Compound & Symmetry & Method & Result \\
\hline
SrIr4Si3 & P4/mmm & DFT (r2SCAN) & ⟨V_Bader⟩(Sr) 16.3 Å^3; ⟨V_Bader⟩(Ir) 21.0 Å^3; ⟨V_Bader⟩(Si) 10.7 Å^3 \\
Sc4Si2N & I4/mmm & DFT (r2SCAN) & ⟨V_Bader⟩(Sc) 11.4 Å^3; ⟨V_Bader⟩(Si) 33.9 Å^3; ⟨V_Bader⟩(N) 13.1 Å^3 \\
Li₃TlZn₄F₁₂ & #204 & DFT (r2SCAN) & ⟨V_Bader⟩(Li) 3.4 Å^3; ⟨V_Bader⟩(Tl) 20.8 Å^3; ⟨V_Bader⟩(Zn) 8.5 Å^3; ⟨V_Bader⟩(F) 13.2 Å^3 \\
NiPt₃Ag₂ & #164 & DFT (r2SCAN) & ⟨V_Bader⟩(Ni) 10.4 Å^3; ⟨V_Bader⟩(Pt) 17.1 Å^3; ⟨V_Bader⟩(Ag) 14.8 Å^3 \\